DFT results

| Compound | Symmetry | Case | Functional | Remark | Result |
|---|---|---|---|---|---|
| monoclinic Fe2CoNi | Cm, no. 8 | (0 1 0) facet, 3.8 Å thin film | DFT (LDA) | - | mean density of states in a window of roughly ±0.2 eV centred on EF 1.256 states/eV per atom; spin polarization ratio near the Fermi energy -70.00 %; largest atomic spin magnetic moment 2.965 Bohr magnetons |
| orthorhombic CrB4 | Immm, no. 71 | (1 1 0) facet, 4.9 Å thin film | DFT-PBEsol | doubtful | mean density of states in a window of roughly ±0.2 eV centred on EF 0.502 states/eV per atom |
| TiW2 | P-3m1 | (0001) surface, 11.0 Å film | DFT (LDA) | - | mean density of states in a window of roughly ±0.2 eV centred on EF 1.131 states/eV per atom |
| B20 NiSi | - | (0 0 1) facet, 8.9 Å thin film | r2SCAN+rVV10 | - | mean density of states in a window of roughly ±0.2 eV centred on EF 0.278 states/eV per atom |
| rhombohedral SnGe | R-3m, no. 166 | (0001) facet, hydrogen-terminated film, 14.1 Å thick | DFT-PBEsol | doubtful | mean density of states in a window of roughly ±0.2 eV centred on EF 0.025 states/eV per atom |
| monoclinic TaMoGe2Si2 | C2/m, no. 12 | (1 0 0) facet, 8.1 Å thin film | DFT-PBE | - | mean density of states in a window of roughly ±0.2 eV centred on EF 0.584 states/eV per atom |
| monoclinic Hf2SSe2Te | Pm, no. 6 | 2D sheet, 1 monolayer | PBE+D3(BJ) | doubtful | mean density of states in a window of roughly ±0.2 eV centred on EF 0.102 states/eV per atom |
| CrMn3Te4 | P-3m1 | - | DFT-r2SCAN | not the ground state | mean density of states in a window of roughly ±0.2 eV centred on EF 0.350 states/eV per atom; spin polarization ratio near the Fermi energy 13.95 %; largest atomic spin magnetic moment 3.904 Bohr magnetons |
| trigonal Co2AlSi2 | P-3m1, no. 164 | (0001) facet, 18.5 Å thin film | DFT-PBEsol | - | mean density of states in a window of roughly ±0.2 eV centred on EF 0.283 states/eV per atom |
| VNbCN | P3m1 | (11-20) surface, 8.7 Å film | DFT-PBEsol | - | mean density of states in a window of roughly ±0.2 eV centred on EF 0.709 states/eV per atom |
| hexagonal WTiSi2 | P-6m2, no. 187 | (0 1 0) facet, 7.4 Å thin film | DFT-PBE | - | mean density of states in a window of roughly ±0.2 eV centred on EF 0.821 states/eV per atom |
| orthorhombic CrVP2 | Imm2, no. 44 | - | LDA (VWN) | - | mean density of states in a window of roughly ±0.2 eV centred on EF 0.622 states/eV per atom; average Fermi velocity 2.819 10⁵ m/s |